Compound; Space group; System; Method; V/N [Å3/atom]
MoPt5; Cm; -; MEAM (force field); 14.9
CoNi3Si8; C2/m; +1% uniaxial strain along [010]; PBEsol; 12.8